First-principles data

crystal  symmetry  case  method  remark  result
Zr2Rh2AsP  P-4m2  -  r2SCAN  -  static dielectric constant 21.1
Cd3Zn2Te5  I-4m2  -  PBEsol  doubtful  static dielectric constant 11.9
Hf₂NbSe₂Te₄  P3m1  ε_[11-20] = +0.5%, uniaxial  HSE06+D3(BJ)  -  density of states within about 0.2 eV of the Fermi level 0.331 states/eV per atom; energy relative to the unstrained cell 0.181 meV/atom; uniaxial stress, positive in tension 0.457 GPa
MnZnSe₂  R-3m  -  PBEsol  not the ground state  longitudinal speed of sound in a polycrystal 4.231 km/s; transverse speed of sound in a polycrystal 2.300 km/s; elastic Debye temperature 288.4 K
MoZnInF₆  P312  -  r2SCAN  -  lowest optical phonon at the zone centre (negative if imaginary) 52.95 cm⁻¹
Mg₃GaO  Pm-3m  -  HISS  -  bulk modulus 79 GPa
AgIn₅S₄Se₄  P-42m  -  r2SCAN+D3(BJ)-ATM  -  mean electron effective mass 0.16 m_e
LaHf₂Zn₃In₆  C2/m  -  SOGGA  -  density of states within about 0.4 eV of the Fermi level 0.347 states/eV per atom